crystal & symmetry & theory & remark & ΔHf [eV per atom] \\
\hline
LuFe10Si2 & #71 & DFT (PBE) & - & -0.3 \\
CdSnSeTe & #46 & SevenNet-0 (machine-learned potential) & - & -0.3 \\
RhNiAuZn & #216 & PET-OMat-S (machine-learned potential) & - & -0.1 \\
ZrIn3 & #221 & DFT (PBEsol) & - & -0.2 \\
ordered AgCl0.8Br0.2 & #139 & PBE+D3(BJ) & doubtful: it includes the strain energy of another functional's geometry & -0.5 \\
SnPbSTe & R3m & DFT (PBEsol) & - & -0.4 \\
CaTi2S4 & #227 & DFT-LDA & doubtful: it includes the strain energy of another functional's geometry & -1.5 \\
Zr3Ti3In2C2 & #115 & DFT-LDA & - & -0.6 \\